Relaxed structures from a DFT study of interstitial Cu at the threading edge (a-type) dislocation in ZnO (P63mc)

They can include metastable forms and reference structures, such as a clean host or a free molecule. Learned potentials proposed many of the starting structures, and made any amorphous part.

The defect in the dipole's cell (CuO340Zn340, charge +1), relaxed in r2SCAN:
681
Lattice="27.3351 0 0 1.646 28.0585 -0.0001 0 0 10.4225" pbc="T T T"
Zn 22.984 0.19 0.002
Zn 1.489 17.487 0.002
Zn 27.148 20.27 0.044
Zn 2.91 20.433 0.012
Zn 28.338 23.084 0.013
Zn 4.324 23.223 0.003
Zn 22.927 25.471 0.022
Zn 19.526 25.563 0.001
Zn 26.428 25.682 0.025
Zn 2.529 25.833 0.008
Zn 25.154 23.004 0.119
O 21.474 19.568 1.776
O 21.328 8.405 1.945
O 24.514 8.436 1.947
O 18.152 8.477 1.943
O 15.027 8.64 1.94
O 27.664 8.575 1.946
O 3.381 8.815 1.94
O 11.996 8.864 1.932
O 6.225 9.209 1.925
O 9.163 9.244 1.917
O 22.891 11.244 1.938
O 19.788 11.279 1.935
O 25.976 11.364 1.942
O 16.729 11.455 1.934
O 1.651 11.625 1.942
O 13.725 11.693 1.933
O 4.599 11.938 1.933
O 10.778 11.979 1.925
O 7.682 12.096 1.934
O 21.344 14.072 1.924
O 24.412 14.129 1.932
O 18.308 14.253 1.923
O 27.395 14.437 1.947
O 15.321 14.53 1.935
O 3.045 14.712 1.948
O 12.329 14.761 1.935
O 6.116 14.884 1.946
O 9.249 14.898 1.941
O 22.89 16.856 1.93
O 19.854 17.004 1.907
O 25.824 17.236 1.945
O 16.906 17.365 1.935
O 13.891 17.566 1.941
O 10.812 17.698 1.947
O 24.227 20.036 1.928
O 15.545 20.364 1.946
O 17.511 23.027 1.946
O 20.733 22.976 1.916
O 19.617 0.15 1.987
O 22.993 0.152 1.993
O 16.203 0.286 1.975
O 26.426 0.291 1.987
O 2.545 0.482 1.98
O 12.775 0.479 1.971
O 5.975 0.646 1.98
O 9.362 0.646 1.976
O 17.942 2.908 1.97
O 21.307 2.859 1.973
O 24.681 2.897 1.973
O 0.771 3.034 1.972
O 14.54 3.053 1.966
O 4.226 3.245 1.974
O 11.106 3.269 1.971
O 7.671 3.45 1.987
O 19.652 5.614 1.958
O 22.977 5.601 1.959
O 16.319 5.703 1.956
O 26.324 5.669 1.96
O 2.384 5.832 1.959
O 12.942 5.876 1.955
O 5.84 6.134 1.972
O 9.49 6.178 1.971
O 1.481 17.507 1.967
O 4.547 17.674 1.96
O 7.678 17.737 1.953
O 18.593 20.205 1.952
O 27.166 20.304 2.003
O 2.911 20.445 1.976
O 6.072 20.523 1.964
O 9.261 20.534 1.957
O 12.432 20.477 1.951
O 24.994 22.877 2.04
O 28.323 23.081 1.993
O 4.319 23.214 1.981
O 14.233 23.17 1.958
O 7.636 23.274 1.97
O 10.939 23.258 1.963
O 22.951 25.444 2.023
O 19.498 25.601 1.993
O 26.402 25.61 2.01
O 2.521 25.805 1.992
O 16.067 25.775 1.972
O 12.674 25.932 1.97
O 5.933 25.951 1.98
O 9.307 25.993 1.973
Cu 21.358 21.321 2.073
Zn 19.85 18.819 2.542
Zn 19.612 2.043 2.595
Zn 23.001 2.048 2.598
Zn 16.204 2.171 2.589
Zn 26.426 2.181 2.597
Zn 2.546 2.368 2.593
Zn 12.773 2.366 2.586
Zn 5.992 2.54 2.591
Zn 9.351 2.54 2.589
Zn 21.31 4.737 2.588
Zn 17.964 4.787 2.585
Zn 24.665 4.777 2.588
Zn 0.72 4.911 2.587
Zn 14.592 4.928 2.581
Zn 4.167 5.118 2.588
Zn 11.162 5.144 2.585
Zn 7.672 5.355 2.59
Zn 19.718 7.48 2.585
Zn 22.929 7.467 2.586
Zn 26.131 7.529 2.587
Zn 16.538 7.56 2.582
Zn 1.939 7.657 2.586
Zn 13.429 7.696 2.579
Zn 4.963 7.852 2.584
Zn 10.425 7.885 2.577
Zn 18.2 10.33 2.58
Zn 21.328 10.258 2.582
Zn 24.471 10.288 2.585
Zn 27.572 10.425 2.586
Zn 15.141 10.493 2.576
Zn 3.247 10.663 2.578
Zn 12.14 10.712 2.569
Zn 6.187 11.038 2.592
Zn 9.201 11.068 2.587
Zn 19.766 13.12 2.573
Zn 22.895 13.084 2.579
Zn 26.006 13.202 2.585
Zn 16.718 13.301 2.571
Zn 1.658 13.474 2.583
Zn 13.734 13.545 2.57
Zn 4.641 13.775 2.591
Zn 10.745 13.815 2.583
Zn 7.689 13.927 2.594
Zn 21.319 15.897 2.564
Zn 24.486 15.946 2.581
Zn 18.257 16.086 2.563
Zn 27.426 16.279 2.595
Zn 15.314 16.382 2.573
Zn 3.079 16.553 2.601
Zn 12.305 16.606 2.583
Zn 6.136 16.726 2.598
Zn 9.235 16.741 2.592
Zn 22.971 18.653 2.563
Zn 25.806 19.057 2.611
Zn 16.985 19.216 2.572
Zn 1.437 19.349 2.623
Zn 13.947 19.416 2.582
Zn 4.522 19.524 2.605
Zn 10.83 19.55 2.588
Zn 7.673 19.589 2.595
Zn 19.015 22.035 2.645
Zn 15.828 22.206 2.581
Zn 2.697 22.292 2.614
Zn 12.564 22.333 2.584
Zn 5.997 22.382 2.598
Zn 9.285 22.395 2.59
Zn 21.185 24.74 2.629
Zn 17.73 24.892 2.579
Zn 28.188 24.949 2.622
Zn 14.329 25.039 2.585
Zn 4.268 25.086 2.604
Zn 7.633 25.144 2.595
Zn 10.976 25.127 2.589
Zn 22.949 27.37 2.606
Zn 19.516 27.482 2.601
Zn 26.392 27.508 2.617
Zn 2.513 27.689 2.605
Zn 16.085 27.656 2.59
Zn 5.945 27.834 2.596
Zn 12.676 27.815 2.588
Zn 9.315 27.872 2.594
Zn 26.766 22.106 2.68
Zn 24.721 24.766 2.663
Zn 7.706 8.363 2.763
Zn 23.707 21.667 2.829
O 16.545 7.561 4.547
O 1.934 7.661 4.547
O 13.438 7.691 4.54
O 4.954 7.851 4.539
O 10.444 7.879 4.532
O 18.199 10.33 4.543
O 21.329 10.264 4.545
O 24.474 10.294 4.548
O 27.574 10.426 4.549
O 15.137 10.486 4.541
O 3.254 10.663 4.544
O 12.134 10.71 4.535
O 6.21 10.983 4.539
O 9.181 11.017 4.533
O 19.764 13.126 4.535
O 22.9 13.095 4.54
O 26.008 13.213 4.548
O 16.711 13.299 4.536
O 13.722 13.537 4.539
O 4.655 13.755 4.549
O 10.729 13.795 4.54
O 7.688 13.905 4.546
O 21.319 15.912 4.519
O 24.473 15.982 4.537
O 18.261 16.097 4.527
O 15.311 16.375 4.543
O 12.297 16.596 4.548
O 22.884 18.729 4.5
O 19.897 18.858 4.493
O 17.017 19.212 4.542
O 19.613 2.044 4.583
O 23 2.053 4.585
O 16.213 2.167 4.578
O 26.421 2.192 4.583
O 2.541 2.382 4.582
O 12.78 2.371 4.577
O 5.986 2.537 4.585
O 9.357 2.534 4.582
O 21.311 4.746 4.568
O 17.968 4.794 4.565
O 24.661 4.79 4.568
O 0.715 4.926 4.568
O 14.599 4.934 4.564
O 4.165 5.132 4.574
O 11.16 5.154 4.572
O 7.666 5.31 4.591
O 19.722 7.485 4.551
O 22.928 7.475 4.553
O 26.126 7.536 4.551
O 7.716 8.04 4.595
O 1.667 13.472 4.551
O 27.416 16.289 4.562
O 3.078 16.548 4.565
O 6.135 16.717 4.559
O 9.228 16.731 4.553
O 25.714 19.099 4.572
O 1.386 19.352 4.591
O 13.963 19.411 4.556
O 4.5 19.521 4.576
O 10.833 19.546 4.56
O 7.665 19.586 4.566
O 19.302 21.972 4.62
O 15.916 22.197 4.578
O 2.647 22.293 4.604
O 12.591 22.333 4.571
O 5.98 22.385 4.583
O 9.288 22.397 4.573
O 21.231 24.607 4.622
O 24.713 24.709 4.649
O 17.763 24.848 4.58
O 28.165 24.937 4.614
O 14.349 25.033 4.577
O 4.254 25.089 4.593
O 10.982 25.131 4.576
O 7.629 25.15 4.582
O 19.537 27.44 4.597
O 22.948 27.355 4.602
O 26.382 27.5 4.607
O 16.101 27.649 4.582
O 2.502 27.696 4.594
O 5.938 27.841 4.586
O 12.684 27.816 4.579
O 9.315 27.878 4.582
O 23.227 21.785 4.693
O 26.606 22.111 4.66
Zn 5.882 6.166 5.142
Zn 9.439 6.223 5.134
Zn 19.613 0.172 5.211
Zn 22.987 0.181 5.215
Zn 16.212 0.291 5.201
Zn 26.427 0.321 5.211
Zn 2.547 0.506 5.204
Zn 12.78 0.493 5.194
Zn 5.977 0.656 5.198
Zn 9.367 0.652 5.194
Zn 17.938 2.928 5.193
Zn 21.304 2.881 5.199
Zn 24.681 2.923 5.197
Zn 0.773 3.061 5.192
Zn 14.54 3.068 5.186
Zn 4.231 3.268 5.188
Zn 11.103 3.289 5.183
Zn 7.674 3.431 5.189
Zn 19.648 5.626 5.184
Zn 22.977 5.614 5.185
Zn 16.311 5.711 5.174
Zn 26.329 5.682 5.179
Zn 2.4 5.843 5.164
Zn 12.923 5.881 5.157
Zn 21.327 8.407 5.185
Zn 24.512 8.436 5.186
Zn 18.152 8.474 5.181
Zn 15.032 8.63 5.179
Zn 27.662 8.569 5.185
Zn 3.374 8.809 5.182
Zn 12.011 8.857 5.175
Zn 6.248 9.162 5.195
Zn 9.158 9.201 5.188
Zn 22.891 11.243 5.188
Zn 19.783 11.275 5.183
Zn 16.722 11.445 5.18
Zn 25.98 11.36 5.191
Zn 1.658 11.614 5.187
Zn 13.721 11.68 5.176
Zn 4.617 11.914 5.186
Zn 10.768 11.957 5.179
Zn 7.685 12.077 5.193
Zn 21.34 14.07 5.183
Zn 24.416 14.137 5.193
Zn 18.295 14.247 5.18
Zn 27.409 14.427 5.192
Zn 15.306 14.514 5.175
Zn 3.063 14.693 5.196
Zn 12.315 14.745 5.184
Zn 6.124 14.872 5.198
Zn 9.246 14.887 5.193
Zn 22.875 16.877 5.153
Zn 19.845 17.004 5.171
Zn 25.826 17.236 5.211
Zn 16.89 17.352 5.18
Zn 1.49 17.49 5.217
Zn 13.879 17.554 5.191
Zn 4.555 17.665 5.211
Zn 7.679 17.731 5.203
Zn 10.806 17.691 5.197
Zn 18.594 20.172 5.181
Zn 27.13 20.277 5.249
Zn 2.899 20.436 5.228
Zn 15.555 20.351 5.199
Zn 6.069 20.522 5.212
Zn 9.262 20.534 5.203
Zn 12.436 20.473 5.199
Zn 21.112 22.733 5.22
Zn 17.622 22.997 5.232
Zn 4.305 23.22 5.218
Zn 14.273 23.166 5.201
Zn 7.636 23.282 5.206
Zn 10.953 23.263 5.2
Zn 22.95 25.475 5.235
Zn 19.522 25.557 5.208
Zn 26.405 25.63 5.246
Zn 2.52 25.823 5.221
Zn 16.086 25.772 5.197
Zn 12.683 25.939 5.196
Zn 5.935 25.965 5.207
Zn 9.311 26.003 5.2
Zn 21.418 19.613 5.326
Zn 24.151 20.027 5.281
Zn 28.28 23.078 5.258
Zn 24.844 22.869 5.365
O 11.997 8.863 7.143
O 6.224 9.21 7.136
O 9.163 9.243 7.128
O 19.789 11.287 7.146
O 22.889 11.253 7.149
O 16.733 11.466 7.148
O 13.726 11.694 7.145
O 4.598 11.94 7.145
O 10.779 11.979 7.137
O 7.682 12.096 7.146
O 21.343 14.09 7.135
O 24.4 14.159 7.147
O 18.319 14.282 7.141
O 15.325 14.532 7.145
O 12.331 14.763 7.147
O 22.859 16.9 7.094
O 19.886 17.074 7.121
O 16.916 17.371 7.147
O 18.607 20.19 7.133
O 19.616 0.143 7.201
O 22.986 0.153 7.204
O 16.221 0.258 7.191
O 26.419 0.283 7.199
O 2.54 0.474 7.193
O 12.787 0.465 7.184
O 5.974 0.641 7.192
O 9.366 0.639 7.189
O 17.941 2.904 7.181
O 21.304 2.857 7.185
O 24.68 2.897 7.185
O 0.768 3.031 7.183
O 14.547 3.042 7.178
O 4.224 3.242 7.186
O 11.111 3.262 7.183
O 7.673 3.446 7.199
O 19.651 5.614 7.169
O 22.976 5.602 7.171
O 16.319 5.703 7.167
O 26.323 5.671 7.171
O 2.382 5.832 7.171
O 12.946 5.873 7.167
O 5.84 6.133 7.183
O 9.493 6.175 7.182
O 21.327 8.409 7.157
O 24.513 8.44 7.158
O 18.153 8.481 7.155
O 15.029 8.643 7.153
O 27.662 8.58 7.158
O 3.38 8.816 7.152
O 25.971 11.376 7.154
O 1.649 11.629 7.155
O 27.389 14.448 7.16
O 3.042 14.715 7.16
O 6.115 14.885 7.158
O 9.249 14.9 7.153
O 25.803 17.26 7.174
O 1.47 17.51 7.18
O 13.897 17.568 7.155
O 4.542 17.674 7.172
O 7.677 17.737 7.165
O 10.814 17.7 7.159
O 21.474 19.937 7.165
O 24.146 20.077 7.207
O 27.117 20.29 7.204
O 2.888 20.436 7.189
O 15.567 20.358 7.161
O 6.064 20.52 7.176
O 9.263 20.533 7.169
O 12.443 20.475 7.163
O 21.163 22.712 7.193
O 17.664 22.966 7.199
O 28.243 23.047 7.232
O 4.294 23.202 7.195
O 14.286 23.15 7.178
O 7.633 23.269 7.182
O 10.956 23.251 7.177
O 19.541 25.525 7.196
O 22.95 25.456 7.226
O 26.377 25.586 7.235
O 16.099 25.742 7.184
O 2.505 25.788 7.206
O 5.928 25.943 7.192
O 12.688 25.92 7.182
O 9.31 25.987 7.185
O 24.759 22.799 7.325
Zn 22.874 21.61 7.742
Zn 19.331 21.947 7.734
Zn 19.609 2.035 7.805
Zn 22.999 2.046 7.808
Zn 16.21 2.15 7.799
Zn 26.423 2.174 7.806
Zn 2.544 2.363 7.803
Zn 12.779 2.355 7.797
Zn 5.992 2.537 7.802
Zn 9.354 2.535 7.8
Zn 21.309 4.736 7.799
Zn 17.963 4.783 7.796
Zn 24.664 4.777 7.799
Zn 0.719 4.909 7.797
Zn 14.595 4.92 7.792
Zn 4.165 5.116 7.799
Zn 11.165 5.139 7.795
Zn 7.672 5.352 7.8
Zn 19.718 7.481 7.795
Zn 22.929 7.469 7.797
Zn 26.129 7.531 7.798
Zn 16.539 7.561 7.793
Zn 1.937 7.658 7.796
Zn 13.431 7.694 7.79
Zn 4.962 7.852 7.795
Zn 10.425 7.883 7.788
Zn 18.202 10.334 7.791
Zn 21.328 10.263 7.793
Zn 24.469 10.294 7.796
Zn 27.566 10.431 7.796
Zn 15.145 10.497 7.787
Zn 3.244 10.665 7.789
Zn 12.142 10.712 7.779
Zn 6.185 11.039 7.803
Zn 9.201 11.068 7.797
Zn 19.769 13.128 7.785
Zn 22.892 13.094 7.789
Zn 25.993 13.219 7.794
Zn 16.729 13.316 7.783
Zn 1.651 13.48 7.795
Zn 13.738 13.547 7.781
Zn 4.637 13.777 7.801
Zn 10.746 13.816 7.794
Zn 7.688 13.928 7.805
Zn 21.322 15.915 7.778
Zn 24.442 15.986 7.793
Zn 18.291 16.123 7.778
Zn 27.404 16.293 7.808
Zn 15.326 16.385 7.784
Zn 3.069 16.558 7.811
Zn 12.31 16.608 7.794
Zn 6.133 16.728 7.809
Zn 9.235 16.744 7.803
Zn 22.883 18.687 7.763
Zn 19.92 18.9 7.768
Zn 25.72 19.097 7.843
Zn 17.02 19.223 7.795
Zn 1.392 19.359 7.829
Zn 13.964 19.42 7.794
Zn 4.506 19.526 7.814
Zn 7.67 19.592 7.806
Zn 10.836 19.553 7.799
Zn 26.566 22.09 7.799
Zn 15.92 22.196 7.782
Zn 2.649 22.287 7.809
Zn 12.594 22.333 7.791
Zn 5.984 22.382 7.805
Zn 9.291 22.395 7.799
Zn 21.226 24.618 7.782
Zn 24.687 24.69 7.841
Zn 17.762 24.845 7.805
Zn 28.165 24.925 7.829
Zn 14.347 25.025 7.795
Zn 4.259 25.076 7.813
Zn 7.632 25.14 7.806
Zn 10.982 25.123 7.8
Zn 19.534 27.425 7.806
Zn 22.946 27.358 7.824
Zn 26.38 27.489 7.813
Zn 16.097 27.631 7.798
Zn 2.506 27.677 7.812
Zn 5.943 27.828 7.806
Zn 12.682 27.805 7.798
Zn 9.317 27.868 7.804
Zn 7.705 8.365 7.975
O 4.955 7.852 9.75
O 10.444 7.879 9.743
O 12.135 10.71 9.746
O 6.21 10.983 9.75
O 9.182 11.017 9.744
O 19.762 13.123 9.744
O 22.898 13.089 9.749
O 16.719 13.307 9.747
O 21.32 15.903 9.73
O 24.465 15.968 9.747
O 18.289 16.116 9.739
O 22.92 18.638 9.693
O 19.92 18.893 9.716
O 19.264 21.964 9.749
O 19.612 2.046 9.794
O 22.998 2.06 9.796
O 16.212 2.169 9.787
O 26.423 2.202 9.792
O 2.542 2.385 9.792
O 12.779 2.373 9.786
O 5.986 2.538 9.795
O 9.357 2.535 9.793
O 21.31 4.748 9.778
O 17.967 4.795 9.777
O 24.661 4.793 9.779
O 0.716 4.929 9.778
O 14.598 4.935 9.774
O 4.166 5.133 9.785
O 11.16 5.155 9.783
O 7.667 5.311 9.801
O 19.72 7.486 9.762
O 22.927 7.476 9.763
O 26.127 7.537 9.762
O 16.545 7.562 9.757
O 1.935 7.662 9.757
O 13.439 7.692 9.751
O 7.716 8.04 9.807
O 18.198 10.33 9.753
O 21.327 10.263 9.755
O 24.474 10.293 9.758
O 27.575 10.425 9.759
O 15.14 10.489 9.752
O 3.253 10.664 9.755
O 26.011 13.208 9.756
O 1.665 13.475 9.763
O 13.726 13.538 9.75
O 4.656 13.754 9.76
O 10.731 13.795 9.751
O 7.69 13.904 9.757
O 27.408 16.295 9.775
O 15.321 16.375 9.754
O 3.078 16.545 9.776
O 12.301 16.595 9.759
O 6.137 16.715 9.77
O 9.231 16.731 9.764
O 25.713 19.128 9.808
O 17.029 19.217 9.768
O 1.397 19.349 9.801
O 13.965 19.41 9.767
O 4.509 19.517 9.785
O 10.835 19.545 9.771
O 7.67 19.585 9.776
O 22.635 21.494 9.774
O 26.679 22.095 9.82
O 15.902 22.198 9.777
O 2.681 22.287 9.801
O 12.589 22.333 9.777
O 5.991 22.384 9.789
O 9.291 22.397 9.781
O 21.22 24.635 9.796
O 17.762 24.861 9.8
O 28.169 24.947 9.825
O 14.347 25.037 9.785
O 4.257 25.092 9.802
O 10.982 25.133 9.786
O 7.63 25.152 9.791
O 19.535 27.444 9.8
O 22.949 27.355 9.824
O 26.384 27.528 9.808
O 2.504 27.702 9.802
O 16.098 27.652 9.789
O 5.939 27.843 9.796
O 12.683 27.818 9.788
O 9.316 27.879 9.792
O 24.711 24.731 9.859
Zn 21.495 19.853 10.213
Zn 9.438 6.223 10.344
Zn 21.056 22.748 10.305
Zn 19.608 0.173 10.418
Zn 16.211 0.291 10.405
Zn 26.434 0.334 10.42
Zn 2.55 0.51 10.413
Zn 12.779 0.494 10.402
Zn 5.978 0.657 10.409
Zn 9.367 0.653 10.404
Zn 17.937 2.928 10.403
Zn 21.301 2.885 10.409
Zn 24.681 2.926 10.407
Zn 0.776 3.065 10.403
Zn 14.54 3.068 10.395
Zn 4.232 3.269 10.399
Zn 11.103 3.29 10.393
Zn 7.675 3.432 10.399
Zn 19.647 5.627 10.394
Zn 22.976 5.615 10.396
Zn 16.31 5.711 10.384
Zn 26.329 5.683 10.39
Zn 2.402 5.844 10.374
Zn 12.923 5.882 10.366
Zn 5.883 6.167 10.352
Zn 21.326 8.407 10.396
Zn 24.512 8.435 10.396
Zn 18.151 8.475 10.392
Zn 15.032 8.632 10.388
Zn 27.662 8.569 10.395
Zn 3.374 8.81 10.393
Zn 12.012 8.857 10.385
Zn 6.248 9.162 10.407
Zn 9.159 9.201 10.399
Zn 22.891 11.24 10.399
Zn 19.782 11.275 10.395
Zn 25.981 11.358 10.4
Zn 16.725 11.452 10.388
Zn 1.657 11.616 10.396
Zn 13.722 11.68 10.387
Zn 4.617 11.913 10.397
Zn 10.769 11.957 10.39
Zn 7.686 12.076 10.404
Zn 21.338 14.066 10.394
Zn 24.416 14.128 10.399
Zn 18.305 14.264 10.382
Zn 27.404 14.431 10.4
Zn 15.309 14.514 10.387
Zn 3.063 14.692 10.407
Zn 12.317 14.745 10.394
Zn 6.125 14.87 10.408
Zn 9.247 14.887 10.404
Zn 22.867 16.858 10.41
Zn 19.881 17.051 10.377
Zn 25.805 17.245 10.398
Zn 16.904 17.351 10.387
Zn 13.886 17.552 10.399
Zn 4.556 17.662 10.42
Zn 7.681 17.731 10.413
Zn 10.809 17.691 10.406
Zn 24.096 20.049 10.395
Zn 18.609 20.188 10.402
Zn 15.557 20.356 10.403
Zn 6.074 20.522 10.42
Zn 9.265 20.535 10.413
Zn 12.439 20.474 10.408
Zn 17.63 22.984 10.378
Zn 14.271 23.167 10.4
Zn 7.642 23.283 10.414
Zn 10.954 23.263 10.407
Zn 16.084 25.775 10.408
Zn 12.683 25.941 10.406
Zn 5.938 25.968 10.417
Zn 9.312 26.004 10.41
